First-principles data

Calculations on TaNbC2 (P2/m, monoclinic) (P2/m atomic arrangement) with LDA (remark: doubtful: it includes the strain energy of another functional's geometry) yield a formation energy of -0.66 eV atom⁻¹.
With MACE-MPA-0 (machine-learned potential), we obtain for Ga8As7Sb (I-42m) a formation energy of -0.32 eV atom⁻¹.
Calculations on Ti3Si2O (C2/m) with PBEsol yield a formation energy of -1.09 eV atom⁻¹.
With PBEsol, we obtain for V3NP (I4/mcm) a formation energy of -0.97 eV atom⁻¹.
Calculations on Nb6Pt7 (R-3m, rhombohedral) with r2SCAN+rVV10 yield a formation energy of -0.50 eV atom⁻¹.
With PBEsol, we obtain for MgZrNi2 (P42/mmc) a formation energy of -0.27 eV atom⁻¹.
Calculations on InPS3Se (P1) with PBEsol+D3 (remark: doubtful: it includes the strain energy of another functional's geometry) yield a formation energy of -0.40 eV atom⁻¹.
With PET-OMat-S (machine-learned potential), we obtain for Ti2MnRh2PdGa2 (P-4m2, tetragonal) a formation energy of -0.70 eV atom⁻¹.
Calculations on NbCu2Al (P4/mmm, tetragonal) with OFR2 yield a formation energy of -0.14 eV atom⁻¹.
Calculations on AgCu (R-3m) with SCAN+rVV10 yield a formation energy of 0.13 eV atom⁻¹.
Calculations on Cd4SnSe5 (R-3m, rhombohedral) with LDA yield a formation energy of -0.45 eV atom⁻¹.
With SevenNet-l3i5 (machine-learned potential), we obtain for Co2B (Fddd, orthorhombic) a formation energy of -0.28 eV atom⁻¹.
With r2SCAN, we obtain for Ti3MoCu4 (R-3m, rhombohedral) a formation energy of 0.05 eV atom⁻¹.
Calculations on ScTiRu6B (P4/nmm, tetragonal) with r2SCAN yield a formation energy of -0.31 eV atom⁻¹.
Calculations on AlGa2 (I4/mmm, tetragonal) with BEEF-vdW yield a formation energy of 0.05 eV atom⁻¹.
With PBEsol, we obtain for La9Rh2Sn3 (P-3m1, trigonal) a formation energy of -0.51 eV atom⁻¹.
Calculations on EuCo2Sb2 (I4/mmm, tetragonal) with PBEsol yield a formation energy of -0.45 eV atom⁻¹.
Calculations on Li4CuCl5 (R3m, rhombohedral) with HSE06 yield a formation energy of -1.68 eV atom⁻¹.
Calculations on MgScTa (I4mm, tetragonal) with HSE06 yield a formation energy of 0.09 eV atom⁻¹.
Calculations on CdHg2Zn2S5 (C2221, orthorhombic) with r2SCAN yield a formation energy of -0.61 eV atom⁻¹.
Calculations on MgVO3 (Cmcm, orthorhombic) with AM05 (remark: doubtful: it includes the strain energy of another functional's geometry) yield a formation energy of -2.53 eV atom⁻¹.
With PBEsol, we obtain for Sr2PtLi (R3m, rhombohedral) a formation energy of -0.45 eV atom⁻¹.
Calculations on Ba2Ca2ZnCd (Amm2, orthorhombic) with PBEsol yield a formation energy of -0.15 eV atom⁻¹.
Calculations on RhCo3Ag2 (Amm2, orthorhombic) with PET-OMat-S (machine-learned potential) yield a formation energy of 0.34 eV atom⁻¹.